Simulation summary

crystal  system  method  remark  lower limit of log10 of the uptake-rate ratio Ru(0001)/SiO2 at 250 °C  lower limit of log10 of the uptake-rate ratio Ru(0001)/SiO2 at 350 °C  maximum log10 ratio of uptake rates, Ru(0001) over SiO2, at 250 °C (upper bound)  maximum log10 ratio of uptake rates, Ru(0001) over SiO2, at 350 °C (upper bound)
bare Ru(0001) versus amorphous SiO2 with 4.1 OH per nm²  initial uptake of tricarbonyl(trimethylenemethane)ruthenium after the inhibitor iodoethane (100 Pa; a layer with a one-molecule gap in each cell wherever it stays), precursor at 10 Pa  transition-state theory on rev-vdW-DF2//r²SCAN+rVV10 (no better than guessing on published processes)  this method missed its lab check on sticking probabilities; first steps on ideal surfaces, not a film's selectivity; one patch of a glass that a learned potential made; the limits are for a further step that takes 1 s or no time; the reference surface relaxed to a lower form; the slab has a lower form; this approach missed its lab check on selectivity; uptake on Ru(0001) may be too high  7.9  7.5  10.3  11.6